Computed values

When LiAl2 (space group I4/mmm) is calculated with PBEsol with the coupling to phonons, the Sommerfeld coefficient is 3.49 mJ/(mol K²).
We ran r2SCAN's bands with HSE06's correction to the gap (without spin-orbit coupling) on Cs2AuBi (space group Cmcm) (temperature: 600, doping: 19) and found that its theoretical energy gap E_g of the underlying band structure (overlap taken as negative) is 1.51 eV.
When Tl2SnSb2Se6 (space group P-3) is calculated with r2SCAN+rVV10, the density is 6.31 g/cm3, the energy above the convex hull of competing phases is 20 meV/atom and the E_coh is 3.11 eV per atom.
We ran r2SCAN with spin-orbit coupling on WMoSe4 (space group P-6m2) and found that its valence-band-edge spin splitting calculated with r²SCAN is 350 meV, its CBM spin splitting (r2SCAN) is 20 meV and its r2SCAN VBM valley splitting is 350 meV.
When AgCu2PSe3S (space group Pmn2_1) is calculated with DFT-r2SCAN, the density is 5.33 g/cm3, the energy above the convex hull of competing phases is 6 meV/atom and the E_coh is 3.30 eV per atom.
We ran r2SCAN+rVV10 on Sn6SiO8 (space group F-43m) and found that its density is 5.30 g/cm3, its energy above the convex hull of competing phases is 68 meV/atom and its E_coh is 4.94 eV per atom.
When CsGaO2 (space group Ima2) is calculated with DFT-r2SCAN, the ΔH_f is -1.97 eV per atom.
We ran a fit to the RPA's screening (on r2SCAN's bands) on Ag3PS4 (space group I-42m) and found that its range-separation parameter of the model dielectric function is 1.28 Å⁻¹.
When MoI2F6 (space group Fmm2) is calculated with r2SCAN, from the optical spectrum, the Drude plasma energy ħω_p is 2.97 eV.
When AgCd2NbF6 (space group P-31m) is calculated with vdW-DF3-opt2, the net spin moment is 0.00 μB/atom.
We ran r2SCAN+rVV10 on KSbS2 (space group P2_1/c) and found that its ΔH_f is -0.84 eV per atom.
When Hf3P (space group I-4) is calculated with DFT-r2SCAN, the theoretical band-gap energy is 0.00 eV.
When LiSr2CuH6 (space group I4/mmm) is calculated with DFT-r2SCAN, the V/N is 10.8 A^3/atom.
We ran DFT-HSE06 on KAlTe2 (space group I4/mcm) and found that its theoretical direct band gap is 2.54 eV.
We ran DFT-r2SCAN on ordered MgPd2Sn0.5Si0.5 (space group P4/mmm) and found that its net spin moment is 0.00 μB/atom.
We ran r2SCAN+rVV10 on Mg2BiI (space group P-3m1) and found that its electron DOS mass is 1.29 m0, its minimum directional electron effective mass is 0.30 m0, its effective electron mass m_n* in the direction of largest mass is 0.56 m0, its energy separation to the next conduction band at the CBM is 0.42 eV, its valence-band DOS effective mass is 2.11 m0 and its smallest principal effective mass of holes is 0.49 m0.